## monoclinic (P21/c) HfO2 with Sb on 18.8% of the cation sites and compensating vacancies on 4.69% of the O sites, stress-free, one quasi-random Hf26Sb6O61 cell
HSE06 on r2SCAN+rVV10 geometries results
remark: not checked against measurements
highest occupied state relative to that of the ferroelectric Pca2_1 phase (anion alignment): 0.26 eV
conduction band edge relative to that of the polar Pca21 phase, with levels aligned at the anions: -0.44 eV

## lanthanum-doped tetragonal HfO2 (space group P42/nmc) with La on 18.8% of its cation sites and compensating vacancies on 4.69% of its O sites, relaxed lattice parameters and positions (zero stress), one Hf26La6O61 SQS, no configurational averaging
HSE06 on r2SCAN+rVV10 geometries results
remark: not checked against measurements; the polar phase is strongly distorted; the tetragonal cell is distorted, and is tetragonal only on average
highest occupied state relative to that of the ferroelectric Pca2_1 phase (anion alignment): 0.06 eV
conduction band edge relative to that of the polar Pca21 phase, with levels aligned at the anions: 0.36 eV

## substoichiometric antipolar Pbca Hf0.5Zr0.5O2 missing 1.56% of its oxygen atoms, with the vacancies uncompensated, relaxed lattice parameters and positions (zero stress), one Hf16Zr16O63 SQS, no configurational averaging
HSE06 on r2SCAN+rVV10 geometries results
remark: not checked against measurements
highest occupied state relative to that of the ferroelectric Pca2_1 phase (anion alignment): -0.02 eV
conduction band edge relative to that of the polar Pca21 phase, with levels aligned at the anions: -0.01 eV

## antipolar o-HfO2 (Pbca) with Sn substituted at 18.8% of the cation sites, relaxed lattice parameters and positions (zero stress), one Hf26Sn6O64 SQS, no configurational averaging
HSE06 on r2SCAN+rVV10 geometries results
remark: not checked against measurements
highest occupied state relative to that of the ferroelectric Pca2_1 phase (anion alignment): -0.11 eV
conduction band edge relative to that of the polar Pca21 phase, with levels aligned at the anions: -0.10 eV

## tetragonal (P42/nmc) HfO2 with V on 12.5% of the cation sites and compensating vacancies on 3.12% of the cation sites, stress-free, one quasi-random Hf27V4O64 cell
HSE06 on r2SCAN+rVV10 geometries results
remark: not checked against measurements; the tetragonal cell is distorted, and is tetragonal only on average
highest occupied state relative to that of the ferroelectric Pca2_1 phase (anion alignment): 0.10 eV
conduction band edge relative to that of the polar Pca21 phase, with levels aligned at the anions: 0.09 eV

## orthorhombic antipolar Hf0.5Zr0.5O2 (space group No. 61, Pbca) containing dysprosium on 12.5% of its cation sites and charge-balancing oxygen vacancies on 3.12% of its O sites, relaxed lattice parameters and positions (zero stress), one Hf14Zr14Dy4O62 SQS, no configurational averaging
HSE06 on r2SCAN+rVV10 geometries results
remark: not checked against measurements; 4f levels left out
highest occupied state relative to that of the ferroelectric Pca2_1 phase (anion alignment): -0.07 eV
conduction band edge relative to that of the polar Pca21 phase, with levels aligned at the anions: -0.06 eV

## HfO2 in the tetragonal P42/nmc phase with 6.25% yttrium and 6.25% tantalum substitution on the cation sublattice, relaxed lattice parameters and positions (zero stress), one Hf28Y2Ta2O64 SQS, no configurational averaging
HSE06 on r2SCAN+rVV10 geometries results
remark: not checked against measurements; the tetragonal cell is distorted, and is tetragonal only on average
highest occupied state relative to that of the ferroelectric Pca2_1 phase (anion alignment): -0.11 eV
conduction band edge relative to that of the polar Pca21 phase, with levels aligned at the anions: 0.02 eV

## antipolar o-Hf0.5Zr0.5O2 (Pbca) with 6.25% of cation sites occupied by Ca and 12.5% by Nb, relaxed lattice parameters and positions (zero stress), one Hf13Zr13Nb4Ca2O64 SQS, no configurational averaging
HSE06 on r2SCAN+rVV10 geometries results
remark: not checked against measurements
highest occupied state relative to that of the ferroelectric Pca2_1 phase (anion alignment): 0.11 eV
conduction band edge relative to that of the polar Pca21 phase, with levels aligned at the anions: -0.11 eV

## antipolar o-ZrO2 (Pbca) with Ce substituted at 6.25% of the cation sites, relaxed lattice parameters and positions (zero stress), one Zr30Ce2O64 SQS, no configurational averaging
HSE06 on r2SCAN+rVV10 geometries results
remark: not checked against measurements
highest occupied state relative to that of the ferroelectric Pca2_1 phase (anion alignment): -0.12 eV
conduction band edge relative to that of the polar Pca21 phase, with levels aligned at the anions: 0.02 eV

## antipolar orthorhombic (Pbca) HfO2 with Ca on 6.25% of the cation sites and compensating vacancies on 3.12% of the O sites, stress-free, one quasi-random Hf30Ca2O62 cell
HSE06 on r2SCAN+rVV10 geometries results
remark: not checked against measurements
highest occupied state relative to that of the ferroelectric Pca2_1 phase (anion alignment): -0.09 eV
conduction band edge relative to that of the polar Pca21 phase, with levels aligned at the anions: 0.06 eV

## orthorhombic antipolar Hf0.5Zr0.5O2 (space group No. 61, Pbca) containing cobalt on 3.12% of its cation sites and charge-balancing oxygen vacancies on 1.56% of its O sites, relaxed lattice parameters and positions (zero stress), one Zr16Hf15CoO63 SQS, no configurational averaging
HSE06 on r2SCAN+rVV10 geometries results
remark: not checked against measurements
highest occupied state relative to that of the ferroelectric Pca2_1 phase (anion alignment): -0.06 eV
conduction band edge relative to that of the polar Pca21 phase, with levels aligned at the anions: 0.03 eV

## niobium- and nitrogen-doped Hf0.5Zr0.5O2 in the nonpolar Pbcn o-phase (6.25% of cation sites and 3.12% of anion sites, respectively), relaxed lattice parameters and positions (zero stress), one Hf15Zr15Nb2O62N2 SQS, no configurational averaging
HSE06 on r2SCAN+rVV10 geometries results
remark: not checked against measurements
highest occupied state relative to that of the ferroelectric Pca2_1 phase (anion alignment): -0.10 eV
conduction band edge relative to that of the polar Pca21 phase, with levels aligned at the anions: 0.19 eV

## tetragonal (P42/nmc) ZrO2 with Sc on 12.5% of the cation sites and Ta on 12.5% of the cation sites, stress-free, one quasi-random Zr24Sc4Ta4O64 cell
HSE06 on r2SCAN+rVV10 geometries results
remark: not checked against measurements
highest occupied state relative to that of the ferroelectric Pca2_1 phase (anion alignment): -0.20 eV
conduction band edge relative to that of the polar Pca21 phase, with levels aligned at the anions: 0.19 eV

## substoichiometric antipolar Pbca ZrO2 missing 1.56% of its oxygen atoms, with the vacancies uncompensated, variable-cell relaxation to zero stress, Zr32O63 supercell
HSE06 on r2SCAN+rVV10 geometries results
remark: not checked against measurements
highest occupied state relative to that of the ferroelectric Pca2_1 phase (anion alignment): -0.03 eV
conduction band edge relative to that of the polar Pca21 phase, with levels aligned at the anions: -0.05 eV

## monoclinic (P21/c) ZrO2 with Ge on 3.12% of the cation sites, stress-free, one quasi-random Zr31GeO64 cell
HSE06 on r2SCAN+rVV10 geometries results
remark: not checked against measurements
highest occupied state relative to that of the ferroelectric Pca2_1 phase (anion alignment): 0.05 eV
conduction band edge relative to that of the polar Pca21 phase, with levels aligned at the anions: -0.33 eV

## monoclinic (P21/c) ZrO2 with La on 6.25% of the cation sites, Ge on 3.12% of the cation sites and compensating vacancies on 1.56% of the O sites, stress-free, one quasi-random Zr29La2GeO63 cell
HSE06 on r2SCAN+rVV10 geometries results
remark: not checked against measurements
highest occupied state relative to that of the ferroelectric Pca2_1 phase (anion alignment): -0.03 eV
conduction band edge relative to that of the polar Pca21 phase, with levels aligned at the anions: -0.11 eV

## antipolar o-HfO2 (Pbca) with 3.12% of cation sites occupied by Lu and 3.12% by Ta, relaxed lattice parameters and positions (zero stress), one Hf30LuTaO64 SQS, no configurational averaging
HSE06 on r2SCAN+rVV10 geometries results
remark: not checked against measurements
highest occupied state relative to that of the ferroelectric Pca2_1 phase (anion alignment): -0.13 eV
conduction band edge relative to that of the polar Pca21 phase, with levels aligned at the anions: -0.06 eV

## (Sc, Nb) co-doped monoclinic HfO2 (P21/c) with 12.5% Sc and 12.5% Nb on the cation sites, relaxed lattice parameters and positions (zero stress), one Hf24Sc4Nb4O64 SQS, no configurational averaging
HSE06 on r2SCAN+rVV10 geometries results
remark: not checked against measurements
highest occupied state relative to that of the ferroelectric Pca2_1 phase (anion alignment): 0.03 eV
conduction band edge relative to that of the polar Pca21 phase, with levels aligned at the anions: -0.18 eV

## non-polar orthorhombic (Pbcn) HfO2 with Ce on 12.5% of the cation sites, with the dopants clustered on neighbouring sites, variable-cell relaxation to zero stress, Hf28Ce4O64 supercell
HSE06 on r2SCAN+rVV10 geometries results
remark: not checked against measurements
highest occupied state relative to that of the ferroelectric Pca2_1 phase (anion alignment): -0.31 eV
conduction band edge relative to that of the polar Pca21 phase, with levels aligned at the anions: -0.18 eV

## (Nb, N)-codoped ZrO2 in the antipolar Pbca structure (12.5% cation and 6.25% anion substitution, respectively), relaxed lattice parameters and positions (zero stress), one Zr28Nb4O60N4 SQS, no configurational averaging
HSE06 on r2SCAN+rVV10 geometries results
remark: not checked against measurements
highest occupied state relative to that of the ferroelectric Pca2_1 phase (anion alignment): 0.12 eV
conduction band edge relative to that of the polar Pca21 phase, with levels aligned at the anions: -0.10 eV

## ytterbium-doped tetragonal Hf0.5Zr0.5O2 (space group P42/nmc) with Yb on 12.5% of its cation sites and compensating vacancies on 3.12% of its O sites, relaxed lattice parameters and positions (zero stress), one Hf14Zr14Yb4O62 SQS, no configurational averaging
HSE06 on r2SCAN+rVV10 geometries results
remark: not checked against measurements; 4f levels left out
highest occupied state relative to that of the ferroelectric Pca2_1 phase (anion alignment): 0.02 eV
conduction band edge relative to that of the polar Pca21 phase, with levels aligned at the anions: 0.27 eV

## antipolar Pbca phase of HfO2 with 12.5% of the cations replaced by La, another 6.25% by Ti and 3.12% of the O atoms removed for charge compensation, relaxed lattice parameters and positions (zero stress), one Hf26La4Ti2O62 SQS, no configurational averaging
HSE06 on r2SCAN+rVV10 geometries results
remark: not checked against measurements; the polar phase is strongly distorted
highest occupied state relative to that of the ferroelectric Pca2_1 phase (anion alignment): 0.00 eV
conduction band edge relative to that of the polar Pca21 phase, with levels aligned at the anions: 0.26 eV

## beryllium-doped tetragonal Hf0.5Zr0.5O2 (space group P42/nmc) with Be on 9.38% of its cation sites and compensating vacancies on 4.69% of its O sites, relaxed lattice parameters and positions (zero stress), one Zr15Hf14Be3O61 SQS, no configurational averaging
HSE06 on r2SCAN+rVV10 geometries results
remark: not checked against measurements
highest occupied state relative to that of the ferroelectric Pca2_1 phase (anion alignment): 0.08 eV
conduction band edge relative to that of the polar Pca21 phase, with levels aligned at the anions: 0.03 eV

## antipolar o-ZrO2 (Pbca) with 3.12% of cation sites occupied by La and 3.12% by Nb, relaxed lattice parameters and positions (zero stress), one Zr30LaNbO64 SQS, no configurational averaging
HSE06 on r2SCAN+rVV10 geometries results
remark: not checked against measurements
highest occupied state relative to that of the ferroelectric Pca2_1 phase (anion alignment): -0.06 eV
conduction band edge relative to that of the polar Pca21 phase, with levels aligned at the anions: -0.03 eV